Task: estimate the PBE0-D3(BJ)/SMD//B3LYP-D4 result for the aqueous cleavage of the Si-O bond of Si(OH)2F-OSi(OH)3 (a cluster model of SiO2) by F⁻ (6 further explicit waters, etchant at 1 mol/L, associative path) (remark: this method missed its lab check).
Answer: Gibbs energy of the reactant complex relative to the separated reactants (25 °C) -25.1 kJ/mol, Gibbs energy of the first transition state relative to the separated reactants (Si-F forms, 25 °C) 9.7 kJ/mol, Gibbs energy of the intermediate relative to the separated reactants (adduct, 25 °C) -16.7 kJ/mol, Gibbs energy of the second transition state relative to the separated reactants (Si-O breaks, 25 °C) 39.5 kJ/mol and Gibbs energy of the product complex relative to the separated reactants (25 °C) -6.7 kJ/mol

Q: What does DFT-r2SCAN give for an In atom (bonded to 6 O; 3.12 Å from the defect) at an O vacancy holding one H (charge +1; as H on metal; the missing O was bonded to 3 In; nearest metals In at 2.1 Å, In at 2.2 Å, In at 2.3 Å, In at 3.1 Å and In at 3.2 Å) in In2O3 in the amorphous phase (remark: not checked against measurements; a learned potential made the glass; without the cell's charged background, about 0.2 eV higher per unit of positive charge; with the core hole its sign may differ)?
A: The initial-state In 1s binding-energy shift (relative to its element's mean in the defect-free film) is -0.12 eV and the initial-state In 1s binding-energy shift (relative to the same atom without the defect) is -0.20 eV.

Task: estimate the HSE06 on r²SCAN+rVV10 geometries result for GaN:Li,Zr (8.33 and 16.7 cat%, respectively), layered hexagonal structure with the layers fixed flat (stress-free, Ga36Zr8Li4N48 SQS supercell, one configuration) (remark: not checked against measurements).
Answer: energy relative to the wurtzite phase 262.8 meV per formula unit

Q: What does DFT-r2SCAN give for an In atom (bonded to 4 O; to 6 O without the defect; 2.73 Å from the defect) at an O vacancy (charge +2; the missing O was bonded to 4 In; nearest metals In at 2.2 Å, In at 2.4 Å, In at 2.6 Å, In at 2.7 Å and In at 3.5 Å) in amorphous InGaO_x (In/Ga = 2/1) (remark: not checked against measurements; a learned potential made the glass; without the cell's charged background, about 0.2 eV higher per unit of positive charge; with the core hole its sign may differ)?
A: The initial-state In 1s binding-energy shift (relative to its element's mean in the defect-free film) is 0.23 eV and the initial-state In 1s binding-energy shift (relative to the same atom without the defect) is 0.18 eV.

Q: What does r²SCAN+rVV10//rev-vdW-DF2 give for the reaction cyclo[CH2CH2CH2CH2CHCH]* → cyclo[CH2CH2CH2CHCHCH]* + H* on Si/Ti-terminated C54-TiSi2(131) (axes a < b < c) (remark: not checked against measurements)?
A: The reaction energy (each species adsorbed separately) is 0.17 eV.

Task: estimate the ωB97X-D3(BJ) result for the reactant complex of the gas-phase protolysis SiCl(CH3)2(N(CH3)2) + HCl → SiCl2(CH3)(N(CH3)2) + CH4 (S = 0).
Answer: H-C distance (bond that the reaction forms) 3.18 Å and H-C Mayer bond order (bond that the reaction forms) 0.00

Task: estimate the rev-vdW-DF2 result for the surface step Mo(acac)3* → Mo(CH3C(O)CC(CH3)O)(acac)2* + H* on a slab of Mo(110) carrying 3.4 preadsorbed C2H5 per nm² (1.75 nm² cell, acac: acetylacetonate).
Answer: C-H distance in the transition state (breaking bond) 1.53 Å, magnitude of the transition state's imaginary frequency (rigid slab) 971 cm-1, net Bader charge on the adsorbate in the transition state -3.11 e and zero-point correction to the forward barrier -0.12 eV

Task: estimate the DD-PBE0 on HSE06 geometries result for Ga on the As site neighboring Ga on the As site in zincblende GaAs (charge 0, spin 1, about Cs symmetry, nucleus: As with 4 Ga at 2.44 to 2.46 Å, 4.11 Å from the atom with the most spin, mean of 2 alike) (remark: the ground state is unsure; the isotropic part lacks core polarization).
Answer: isotropic ⁷⁵As hyperfine coupling a 13.9 MHz and axial ⁷⁵As hyperfine coupling b (A∥ = a + 2b) 7.08 MHz